EuCaMgPAs (Cmc21)
functional: DFT-PBEsol
volumetric mass density: 4.417 g/cc
mean nearest-neighbour distance: 2.705 Å
unit-cell parameter a: 4.231 Å
b: 15.97 Å
c-axis length: 7.172 Å
mean Eu–neighbor distance (9 nearest neighbors): 3.242 Å